Simulation summary

Crystal; Case; Functional; Remark; Result
bare monoclinic HfO₂(1̄11); reaction HfCl4 → HfCl3* + Cl* (dissociative adsorption), 1.31 nm² cell; r²SCAN+rVV10; not checked against measurements; "E_ads of the unreacted molecule (negative = bound) -3.48 eV; reaction energy from separated reactants to product -3.12 eV"
Cl⁻ + YO⁺ ion-pair channel of gas-phase YOCl under electron impact; -; r²SCAN-D4//ωB97X-D3(BJ); not checked against measurements; 0 K thermochemical threshold energy 7.24 eV
zinc-blende Si₀.₅Ge₀.₅; Hᵢ-P_Si associate, an ordered alloy, charge +1, spin 1/2, about C3v symmetry, nucleus: Si with 4 Ge at 2.38 to 2.40 Å, 6.57 Å from the atom with the most spin, mean of 3 alike; HSE; this charge is never the stable one; "integrated spin magnetization in the atom's Voronoi volume 0.008 electrons; atomic s spin population ρs (PAW sphere) 0.001 electrons; atomic d spin population ρd (PAW sphere) 0.001 electrons"
C at the Ru(0001)/TiN(111) coincidence interface with Ti-terminated TiN; one solute atom per 1.01 nm², matched at 16:13 surface cells, rotated by 13.9°, TiN strained by 0.3% and 0.3%; r²SCAN; "not checked against measurements; an idealized interface, with no sites tried inside the TiN"; ΔE_seg for the lowest-energy segregation site, bulk Ru interstitial reference (negative = attractive) -2.03 eV
HfCl₄ on dehydrated amorphous SiO₂ with strained, exposed Si and 1.4 free OH/nm²; coverage 0.69 per nm², intact; HSE06-D3//r²SCAN+rVV10; "the same calculation in r2SCAN+rVV10 missed its lab check; one small patch, and a learned potential made the glass; the surface is metastable, as it has a lower form; at best metastable, as a reacted form is lower in r2SCAN+rVV10"; ΔE_ads (negative means binding) -1.35 eV
vapor-phase conversion of TiI₄ and TiCl₄ into TiClI₃ and TiCl₃I by exchange of ligands; -; ωB97X-D3(BJ); -; "entropy of the singlet transition state for step 2 of 2 relative to the separated reactants at 298 K and 1 bar -159.2 J/(mol K); ΔZPE‡ relative to separated reactants (singlet path, step 2 of 2) 1.0 kJ mol⁻¹"
amorphous form of In₂O₃; O atom (bonded to 3 In at 2.03 to 2.16 Å), defect-free, quenched sample 4; r²SCAN; "such values missed their lab check; a learned potential made the glass"; "C_Q (e²qQ/h) of ¹⁷O 4.81 MHz; asymmetry ηQ of the quadrupole coupling tensor 0.82"
Σ9 (221)[1-10] symmetric tilt grain boundary in diamond-cubic Si; -; GGA-PBEsol; from thin grains and few k-points, so it can be tenths of an eV off; calculated energy gap Eg 0.61 eV
gas-phase dissociative ionization e⁻ + Ru(PhEt)(dmbd) → Ru(dmbd)⁺ + PhEt + 2 e⁻; PhEt: ethylbenzene, dmbd: 2,3-dimethylbutadiene; B2GP-PLYP-D3(BJ)//ωB97X-D3(BJ); not checked against measurements; 0 K thermochemical threshold energy 9.75 eV
gaseous TaHCl; name: chlorohydridotantalum; ωB97M-V without VV10//ωB97X-D3(BJ); "not checked against measurements; a ground state's spin is unsure"; mean static electronic polarizability volume α′ 10.4 Å³
freestanding (011)-oriented ZrO₂ thin film 8 cation layers thick, cut from the ferroelectric orthorhombic Pca2_1 phase; polar axis c, at -3% biaxial strain, with 1 × (OH⁻ added on the positive face and H⁺ added on the negative face) per 36 Å² cell; one-shot HSE06 on r²SCAN+rVV10 orbitals and geometries; not checked against measurements; bulk energy change from the unstrained monoclinic (P21/c) phase to the parent crystal at the slab's strain 129.2 meV per cation
MoO₂F* → MoOF* + O* on Mo(111); -; harmonic transition-state theory on optB88-vdW//rev-vdW-DF2; the same calculation in rev-vdW-DF2 missed its lab check on barriers; "log10 of the forward rate coefficient in s⁻¹ at 200 °C 3.4; log10 of the forward rate coefficient in s⁻¹ at 300 °C 5.2; log10 of the forward rate coefficient in s⁻¹ at 400 °C 6.4; log10 of the reverse reaction rate per site in s⁻¹ at unit coverages and 300 °C 8.4"